Compound & System & Theory & Remark & log10[uptake rate on W(110) / uptake rate on Si3N4] at 250 °C & log10[uptake rate on W(110) / uptake rate on Si3N4] at 400 °C & log10[uptake rate on W(110) / uptake rate on Si3N4] at 550 °C \\
\hline
bare W(110) versus amorphous Si3N4 with 4.3 NH2 and 4.3 NH per nm² & initial uptake of MoCl5 after the inhibitor benzotriazole (100 Pa; a layer with a one-molecule gap in each cell wherever it stays), precursor at 10 Pa & transition-state theory on r2SCAN+rVV10 (no better than guessing on published processes) & this method missed its lab check on sticking probabilities; first steps on ideal surfaces, not a film's selectivity; one patch of a glass that a learned potential made; the slab has a lower form; this approach missed its lab check on selectivity; uptake on Si3N4 is rough; uptake on W(110) may be too high & 0.5 & 1.1 & 1.8 \\